DFT results

Crystal	Symmetry	Theory	Electron effective mass [m_e]
tetragonal AlTl$_2$H$_5$	P4/mmm, tetragonal	SCAN	0.25
cubic RhTiP	F$\bar{4}$3m, cubic	DFT-PBEsol	0.56
monoclinic InYO$_3$	Cm, monoclinic	WC	0.32
tetragonal AgLi$_2$PS$_4$	I$\bar{4}$2m, tetragonal	hybrid DFT (HSE06)	0.65
monoclinic BiSb$_3$O$_8$	C2, monoclinic	r²SCAN+D3(BJ)-ATM	0.74
monoclinic ZnHgS$_2$	Cm, monoclinic	DFT (LDA)	0.08
Mg3Cd2HgS6	P3m1	optB86b-vdW	0.18
triclinic AlInAu$_2$S$_2$Se$_2$	P1, triclinic	HISS	0.62